Task: estimate the DFT-r2SCAN result for Ra₂ZrSnO₆ (Fm3̄m) (-1% biaxial strain in the (001) plane).
Answer: density ρ 8.547 g cm⁻³, mean NN distance 2.258 Å, shortest Ra–neighbor distance in the first coordination shell 2.947 Å, longest Ra bond length in the first coordination shell 2.972 Å and strain perpendicular to the (001) plane 0.699 %

Task: estimate the DFT-PBEsol result for ordered W₀.₅Mo₀.₅Pt (I4/mmm).
Answer: Debye temperature from elastic constants 397.1 K

Task: estimate the RPA@r2SCAN result for V₃S₂ (I4/mmm).
Answer: formation enthalpy -0.8 eV per atom

Task: estimate the DFT-PBEsol result for ordered Mg₀.₂₅Zn₀.₇₅Te (P4̄3m) (+3% biaxial strain in the (110) plane, other dimensions held).
Answer: E_strain 16.48 meV per atom and average in-plane stress (tensile positive) 2.824 GPa

Q: What does DFT-r2SCAN give for W₄Cu (I4/m)?
A: The direction-averaged Drude plasma frequency is 4.847 eV, the Drude plasma frequency for light polarized in the basal plane is 4.485 eV, the intraband plasma energy for polarisation parallel to the c axis is 5.500 eV, the ρ × λ (directional average) is 9.920 10⁻¹⁶ Ω m², the product of resistivity and electron mean free path in the ab plane is 11.30 10⁻¹⁶ Ω m² and the product of resistivity and electron mean free path along the c direction is 7.968 10⁻¹⁶ Ω m².

Q: What does DFT-r2SCAN give for LuInN2 (I41/amd)?
A: The bulk elastic modulus is 183 GPa.

Q: What does rVV10 give for WTa₂S₂Se₄ (Cm)?
A: The modulus of rigidity (Hill average) is 29.06 GPa, the Hill-averaged Young's modulus is 73.27 GPa and the VRH Poisson's ratio is 0.261.

Q: What does AM05 give for Ti3RuCoCu (P4mm)?
A: The DOS within ~0.4 eV of EF is 0.950 states/eV per atom.